rock-salt LaP [Fm-3m] (+2.4% biaxial strain in the (001) plane, other dimensions held) was studied in PBE0 (remark: doubtful: the step to a band edge, which was taken from another method's bands, may not hold here), where its calculated smallest direct gap equals 1.263 eV. Within PBE0@PBE, 10H-ZnS (-1.5% strain applied along the [112̄0] axis) is found to have a calculated smallest direct gap of 4.053 eV. When unstrained ZnS (zincblende, F-43m) is measured, the band gap is 3.8 eV (direct).